Formula  Space group  Case  Theory  Remark  Result
Ti$_3$SrBa$_2$O$_9$  P4/mmm  -  LDA  doubtful: it includes the strain energy of another functional's geometry  formation energy per atom -3.49 eV/atom
BiPb2SbO6  P4/mmm  at 4 GPa  r2SCAN  -  average volume per atom 14.9 Å³/atom
GaYS$_3$  R3c  at 0.5 GPa  PET-OMAD-S (machine-learned potential)  -  average volume per atom 23.7 Å³/atom
NbTaCN  P3m1  -  PBEsol  -  density of states within about 0.2 eV of the Fermi energy 0.602 states/eV per atom; ⟨v$_F$⟩ 3.771 10⁵ m/s
Pb$_2$SiGeN$_4$  P3m1  -1% biaxial strain in the (0001) plane  PET-OMat-S+D3(BJ) (machine-learned potential)  -  average volume per atom 15.3 Å³/atom
MoW$_3$O$_{12}$  P4  -  r2SCAN  doubtful: it includes the strain energy of another functional's geometry  formation energy per atom -2.24 eV/atom
TaWS2Se2  P3m1  at 6 GPa  r2SCAN  -  calculated electronic band gap 0.00 eV
Al$_4$InSb$_5$  R3m  -  PBEsol  -  formation energy per atom -0.09 eV/atom
manganese ditelluride (MnTe$_2$)  Pa$\bar{3}$  -  LDA (VWN)  -  calculated electronic band gap 0.00 eV
LiInTe2  R3m  -  PBEsol  -  average volume per atom 31.8 Å³/atom
SnZrMg$_4$Si$_2$N$_8$  P1  -  PET-OMAD-S (machine-learned potential)  -  G$_{Hill}$ 70.29 GPa; Young's modulus (Voigt–Reuss–Hill average) 180.7 GPa
W$_2$Ti  Cmmm  +1.5% biaxial strain in the (001) plane  PBE  -  a 3.221 Å; unit cell dimension b 13.67 Å; lattice parameter c 4.444 Å; crystal density 14.10 g cm⁻³; average nearest-neighbor distance ⟨d$_{NN}$⟩ 2.738 Å; shortest bond length from Ti to its first coordination sphere 2.744 Å
MoW  Pm-3m  on the lattice of NbW  PBE  -  average nearest-neighbor distance ⟨d$_{NN}$⟩ 2.805 Å; average Mo-site bond length (8 nearest neighbors) 2.805 Å
BiPtLu  P$\bar{4}$3m  -  PBEsol  -  average volume per atom 24.9 Å³/atom
Mg$_4$SiGe  P4/mmm  +3% uniaxial strain along [100], other dimensions held  PBE  -  minimum optical phonon frequency ω$_{min}$ at the Γ point (imaginary modes negative) 125.6 cm-1
Cd$_4$Mg$_3$SeTe$_6$  Cm  -  PBE+D3  -  formation energy per atom -0.60 eV/atom